First-principles data

gaseous SbCl3(NHMe2) by PBE0-D3(BJ) => shortest Sb-Cl distance, centre to ligand 2.359 angstrom, longest Sb-Cl bond length, centre to ligand 2.395 angstrom, central-atom-to-ligand Sb-N distance 2.598 angstrom, q(Sb) of the central atom, IAO 1.06 e, net Bader charge on the Sb center 1.63 e
gaseous SbCl2(NMe2), name: dichloro(dimethylamido)antimony by ωB97X-D3(BJ) => shortest centre–ligand Sb–Cl bond distance 2.332 angstrom, largest Sb–Cl separation between centre and ligand 2.356 angstrom, distance between Sb and N 1.978 angstrom, bond angle ∠(Cl–Sb–Cl) 95 °, smallest angle between Sb–Cl and Sb–N bonds at the same Sb atom 96 °, maximum Cl–Sb–N valence angle 99 °
gaseous SbCl3(NH3)⁻, doublet, in loosely held pieces, anion of: amminetrichloroantimony by ωB97X-D3(BJ) => minimum Sb-Cl distance 2.369 angstrom, distance between Sb and N 3.885 angstrom